Calculated properties

| Compound | System | Functional | Remark | Result |
|---|---|---|---|---|
| initially clean amorphous InGaZnO4 with 1.7 O atoms per nm² each replaced by 2 Cl | reaction O(surface) + 2 HCl(g) → 2 Cl(surface) + H2O(g), surface unit cell of 1.16 nm² | r2SCAN+rVV10 | not checked against measurements; one patch of a glass that a learned potential made | mean reaction energy (from zero up to this coverage) -2.86 eV; mean reaction energy (from 0.9 per nm² up to this coverage) -2.67 eV |
| initially clean α-Al2O3(0001) slab in which 2.9 oxygen atoms per nm² have each been exchanged for 2 Cl | reaction O(surface) + 2 HCl(g) → 2 Cl(surface) + H2O(g), surface unit cell of 1.37 nm² | rev-vdW-DF2//r2SCAN+rVV10 | not checked against measurements | mean reaction energy (from zero up to this coverage) -1.46 eV; mean reaction energy (from 0.7 per nm² up to this coverage) -1.38 eV |
| H/Cu(110) with 8.4 H atoms nm⁻² adsorbed on the originally clean surface | reaction 1/2 H2(g) → H(surface), surface unit cell of 0.72 nm² | rev-vdW-DF2//r2SCAN+rVV10 | r2SCAN+rVV10 missed its lab check | mean reaction energy (from zero up to this coverage) -0.16 eV; mean reaction energy (from 5.6 per nm² up to this coverage) -0.17 eV |
| O/Ru(10-10) with 1.1 O atoms nm⁻² adsorbed on the originally clean surface | reaction H2O(g) → O(surface) + H2(g), surface unit cell of 0.92 nm² | RPBE//r2SCAN+rVV10 | r2SCAN+rVV10 missed its lab check; its electronic state is in doubt; r2SCAN+rVV10's magnetism here may be an artefact | mean reaction energy (from zero up to this coverage) -0.02 eV |
| GaN(0001) with 75% of the surface Ga atoms terminated by OH and 25% by H2O, after replacement of 2.9 OH/nm² with F | reaction OH(surface) + 1/2 F2(g) → F(surface) + 1/2 O2(g) + 1/2 H2(g), surface unit cell of 1.05 nm² | HSE06//r2SCAN+rVV10 | not checked against measurements; the polar slab has an unscreened field; the starting surface has a lower form | mean reaction energy (from zero up to this coverage) -0.66 eV |
| α-cristobalite SiO2(101) precovered with 4.9 F/nm², with a further 2.5 HF/nm² adsorbed | reaction HF(g) → HF(surface, split or whole), surface unit cell of 1.63 nm² | r2SCAN+rVV10 | not checked against measurements; a rebuilt layer, which a real surface needn't reach | mean reaction energy (from zero up to this coverage) -0.61 eV; mean reaction energy (from 1.2 per nm² up to this coverage) -0.71 eV |
| hydroxylated m-HfO2 (001) surface, bridging OH density 7.6 nm⁻², following replacement of 1.9 OH nm⁻² by Br | reaction OH(surface) + HBr(g) → Br(surface) + H2O(g), surface unit cell of 1.05 nm² | HSE06//r2SCAN+rVV10 | not checked against measurements | mean reaction energy (from zero up to this coverage) -0.03 eV; mean reaction energy (from 0.9 per nm² up to this coverage) 0.00 eV |
| rearranged form of bare β-Ga2O3(010), after replacing 2.9 O per nm² by S | reaction O(surface) + H2S(g) → S(surface) + H2O(g), surface unit cell of 1.37 nm² | r2SCAN+rVV10 | not checked against measurements | mean reaction energy (from zero up to this coverage) -1.24 eV; mean reaction energy (from 0.7 per nm² up to this coverage) -1.21 eV |
| hydroxylated bixbyite In2O3(111), with 3.4 bridging OH per nm², after adsorbing 0.6 HCl per nm² | reaction HCl(g) → HCl(surface, split or whole), 1.78 nm² cell | RPBE//r2SCAN+rVV10 | not checked against measurements; a rebuilt layer, which a real surface needn't reach | mean reaction energy (from zero up to this coverage) -1.39 eV |
| 4H-SiC(0001), with one H on each top Si atom, after replacing 3.1 H per nm² by F | reaction H(surface) + 1/2 F2(g) → F(surface) + 1/2 H2(g), surface unit cell of 0.98 nm² | RPBE//r2SCAN+rVV10 | r2SCAN+rVV10 missed its lab check on metals; on the hexagonally stacked one of this polytype's two terraces | mean reaction energy (from zero up to this coverage) -3.81 eV |
| initially bare Ge(100), with buckled dimers (p(2×2)), after adsorbing 15.6 F per nm² | reaction F(g) → F(surface), 1.28 nm² cell | rev-vdW-DF2//r2SCAN+rVV10 | r2SCAN+rVV10 missed its lab check on metals; a rebuilt layer, which a real surface needn't reach | mean reaction energy (from zero up to this coverage) -4.45 eV |
| OH/H-terminated Si(100)-(2×1), one OH and one H per dimer with the OH all on one side of the row, with 2.5 OH per nm² replaced by F | reaction OH(surface) + 1/2 F2(g) → F(surface) + 1/2 O2(g) + 1/2 H2(g), surface unit cell of 1.18 nm² | HSE06//r2SCAN+rVV10 | r2SCAN+rVV10 missed its lab check on metals | mean reaction energy (from zero up to this coverage) -0.65 eV |
| rearranged form of bare β-Si3N4(0001), after replacing 5.3 N per nm² by 3 F each | reaction N(surface) + 3/2 F2(g) → 3 F(surface) + 1/2 N2(g), 1.50 nm² cell | HSE06//r2SCAN+rVV10 | not checked against measurements; a rebuilt layer, which a real surface needn't reach; its edge-sharing tetrahedra may be unusually reactive | mean reaction energy (from zero up to this coverage) -12.98 eV |
| GaAs(110) slab, initially bare, with Cl surface coverage of 4.4 atoms per square nanometre | reaction Cl(g) → Cl(surface), surface unit cell of 1.35 nm² | r2SCAN+rVV10 | this method missed its lab check on metals; a rebuilt layer, which a real surface needn't reach | mean reaction energy (from zero up to this coverage) -3.24 eV |
| hydroxylated wz-ZnO(0001) with a bridging OH density of 5.6 nm⁻², after 5.5 nm⁻² of the OH were replaced by Cl | reaction OH(surface) + 1/2 Cl2(g) → Cl(surface) + 1/2 O2(g) + 1/2 H2(g), surface unit cell of 1.08 nm² | HSE06//r2SCAN+rVV10 | not checked against measurements; the polar slab has an unscreened field | mean reaction energy (from zero up to this coverage) 0.69 eV |
| NiAl(110) slab, initially bare, with Cl surface coverage of 13.0 atoms per square nanometre | reaction Cl(g) → Cl(surface), surface unit cell of 0.92 nm² | RPBE//r2SCAN+rVV10 | r2SCAN+rVV10 missed its lab check; a rebuilt layer, which a real surface needn't reach | mean reaction energy (from zero up to this coverage) -2.78 eV |
| F/Al(110) with 6.7 F atoms nm⁻² adsorbed on the originally clean surface | reaction F(g) → F(surface), surface unit cell of 0.90 nm² | RPBE//r2SCAN+rVV10 | r2SCAN+rVV10 missed its lab check; a rebuilt layer, which a real surface needn't reach | mean reaction energy (from zero up to this coverage) -5.23 eV |
| hydroxylated rutile SnO2(110), with 4.7 terminal OH and 4.7 bridging OH per nm², after replacing 2.3 OH per nm² by Cl | reaction OH(surface) + HCl(g) → Cl(surface) + H2O(g), 1.29 nm² cell | rev-vdW-DF2//r2SCAN+rVV10 | not checked against measurements; sensitive to the slab's thickness | mean reaction energy (from zero up to this coverage) -0.32 eV; mean reaction energy (from 0.8 per nm² up to this coverage) -0.30 eV |
| initially bare Ni(111), after adsorbing 14.4 H per nm² | reaction H(g) → H(surface), 0.62 nm² cell | r2SCAN+rVV10 | this method missed its lab check | mean reaction energy (from zero up to this coverage) -2.89 eV |
| Si0.5Ge0.5(100)-(2×1) with one H per dimer atom, after substituting F for 0.8 H per nm² | reaction H(surface) + HF(g) → F(surface) + H2(g), surface unit cell of 1.23 nm² | r2SCAN+rVV10 | this method missed its lab check on metals; one random arrangement of the alloy | mean reaction energy (from zero up to this coverage) -1.03 eV |
| reconstruction of the F-bearing fluorinated (-111) facet of m-ZrO2, after HF adsorption (4.5 molecules nm⁻²) | reaction HF(g) → HF(surface, split or whole), surface unit cell of 1.33 nm² | r2SCAN+rVV10 | not checked against measurements; a rebuilt layer, which a real surface needn't reach | mean reaction energy (from zero up to this coverage) -1.07 eV; mean reaction energy (from 3.0 per nm² up to this coverage) -1.26 eV |
| initially bare AlN(10-10), after adsorbing 8.6 Cl per nm² | reaction 1/2 Cl2(g) → Cl(surface), 0.93 nm² cell | HSE06//r2SCAN+rVV10 | not checked against measurements; a rebuilt layer, which a real surface needn't reach | mean reaction energy (from zero up to this coverage) -1.40 eV; mean reaction energy (from 6.5 per nm² up to this coverage) 0.75 eV |
| rearranged form of bare C54-TiSi2(001), after adsorbing 5.1 Cl per nm² | reaction Cl(g) → Cl(surface), surface unit cell of 1.57 nm² | RPBE//r2SCAN+rVV10 | not checked against measurements; a rebuilt layer, which a real surface needn't reach | mean reaction energy (from zero up to this coverage) -3.60 eV |
| F/Mo(100) with 5.1 F atoms nm⁻² adsorbed on the originally clean surface | reaction 1/2 F2(g) → F(surface), surface unit cell of 0.79 nm² | rev-vdW-DF2//r2SCAN+rVV10 | r2SCAN+rVV10 missed its lab check; r2SCAN+rVV10's magnetism here may be an artefact | mean reaction energy (from zero up to this coverage) -4.34 eV; mean reaction energy (from 2.5 per nm² up to this coverage) -4.38 eV |
| Cl/Pd(110) with 4.7 Cl atoms nm⁻² adsorbed on the originally clean surface | reaction 1/2 Cl2(g) → Cl(surface), surface unit cell of 0.86 nm² | RPBE//r2SCAN+rVV10 | r2SCAN+rVV10 missed its lab check; its electronic state is in doubt; r2SCAN+rVV10's magnetism here may be an artefact | mean reaction energy (from zero up to this coverage) -1.45 eV; mean reaction energy (from 2.3 per nm² up to this coverage) -1.39 eV |
| InP(110) slab, initially bare, with Cl surface coverage of 8.2 atoms per square nanometre | reaction 1/2 Cl2(g) → Cl(surface), surface unit cell of 1.47 nm² | r2SCAN+rVV10 | this method missed its lab check on metals; a rebuilt layer, which a real surface needn't reach | mean reaction energy (from zero up to this coverage) -1.81 eV; mean reaction energy (from 5.4 per nm² up to this coverage) -1.45 eV |
| initially clean rutile TiO2(110) with 5.2 O atoms per nm² each replaced by 2 Cl atoms | reaction O(surface) + Cl2(g) → 2 Cl(surface) + 1/2 O2(g), surface unit cell of 1.15 nm² | rev-vdW-DF2//r2SCAN+rVV10 | not checked against measurements; a rebuilt layer, which a real surface needn't reach; sensitive to the slab's thickness | mean reaction energy (from zero up to this coverage) 0.14 eV |
| initially bare Rh(100), after adsorbing 0.9 O per nm² | reaction O(g) → O(surface), 1.15 nm² cell | RPBE//r2SCAN+rVV10 | r2SCAN+rVV10 missed its lab check | mean reaction energy (from zero up to this coverage) -4.59 eV |
| initially bare TiN(100), after adsorbing 2.8 Cl per nm² | reaction Cl(g) → Cl(surface), 0.71 nm² cell | r2SCAN+rVV10 | not checked against measurements | mean reaction energy (from zero up to this coverage) -4.04 eV |
| H/Ir(100) with 0.9 H atoms nm⁻² adsorbed on the originally clean surface | reaction H(g) → H(surface), surface unit cell of 1.18 nm² | rev-vdW-DF2//r2SCAN+rVV10 | r2SCAN+rVV10 missed its lab check | mean reaction energy (from zero up to this coverage) -3.06 eV |
| 1L-MoS2 after adsorption of 5.7 F/nm² | reaction 1/2 F2(g) → F(surface), surface unit cell of 1.40 nm² | rev-vdW-DF2//r2SCAN+rVV10 | not checked against measurements; a rebuilt layer, which a real surface needn't reach; its electronic state is in doubt | mean reaction energy (from zero up to this coverage) -1.79 eV; mean reaction energy (from 2.9 per nm² up to this coverage) -2.31 eV |
| initially bare Ag(111), after adsorbing 3.5 Cl per nm² | reaction HCl(g) → Cl(surface) + 1/2 H2(g), 0.86 nm² cell | r2SCAN+rVV10 | this method missed its lab check | mean reaction energy (from zero up to this coverage) -1.07 eV |